Computed values

According to HSE06+BSE, Sc2GeO4 in #227 (at 16 GPa) has a binding energy of the lowest direct exciton of 0.465 eV and a refractive index at 589 nm with excitons of 2.689. At the r²SCAN level, Pt5Cu7 in #8 (-3% biaxial strain in the (001) plane) shows a lattice constant a of 10.95 Å, a lattice constant b of 3.647 Å, a lattice constant c of 8.619 Å, a density of 15.14 g/cm³, a mean distance to the nearest neighbour of 2.539 Å and a shortest distance from Pt to its first shell of neighbours of 2.519 Å. At the PET-OMat-S (machine-learned potential) level, Sc2RuNi in P4/mmm shows a shear modulus (Hill average) of 51.87 GPa, a Young's modulus (Hill average) of 135.7 GPa, an elastic constant C11 of 210.7 GPa, an elastic constant C12 of 74.01 GPa, an elastic constant C13 of 75.15 GPa and an elastic constant C33 of 193.5 GPa. At the PET-OMat-S (machine-learned potential) level, Nb7Ge in I4/mmm shows an elastic constant C44 of 28.57 GPa, a Poisson's ratio (Hill average) of 0.408, a longitudinal speed of sound in a polycrystal of 4.865 km/s, a transverse speed of sound in a polycrystal of 1.920 km/s and an elastic Debye temperature of 247.1 K. According to PBEsol, BaSrAgCuO4 in #47 (+2.4% shear strain between [100] and [001]) has a theoretical band gap of 0.0 eV. At the SCAN0 level, Ba2OTe in #129 (-3% biaxial strain in the (001) plane, other dimensions held) shows a theoretical smallest direct gap of 3.437 eV and a median energy of the optical transitions of 7.571 eV. In the lab, unstrained Ba2OTe (P4/nmm) shows an optical gap of 3.0 eV (approximate value). According to MS2, FeCoPtPd in Pmmm has a density of states within about 0.2 eV of the Fermi level of 0.416 states/eV per atom, a mean Fermi velocity of 5.414 10⁵ m/s, a spin polarisation near the Fermi level of -12.97 % and a largest spin moment on one atom of 3.158 μB. At the rVV10 level, C14H14B2N2O12Pt in P-1 (at 4.5 GPa) (remark: doubtful: the cell isn't fully relaxed) shows a lowest optical phonon at the zone centre (negative if imaginary) of 44.77 cm⁻¹. According to OFR2, CuSn2O3 in #99 has a density of states within about 0.4 eV of the Fermi level of 0.260 states/eV per atom. At the PET-OMat-S (machine-learned potential) level, Y4HfRh5 in #123 shows a bulk modulus of 117 GPa. According to HSE06, Mg2Hg2SSe3 in R3m (-0.75% uniaxial strain along [1-100]) has a lattice constant a of 4.226 Å, a lattice constant c of 41.51 Å, a density of 5.548 g/cm³, a mean distance to the nearest neighbour of 2.565 Å, a shortest distance from Se to its first shell of neighbours of 2.575 Å and a longest distance from Se to its first shell of neighbours of 2.668 Å. According to PBEsol, La6Al2NO in #225 (-2% biaxial strain in the (110) plane) has an energy relative to the unstrained cell of 9.175 meV/atom and a mean in-plane stress, positive in tension of -2.922 GPa.